[r2SCAN] Ni2PtSb6 [#162]: average Bader volume of Ni = 13.8 Å3, average Bader volume of Pt = 24.0 Å3, average Bader volume of Sb = 24.5 Å3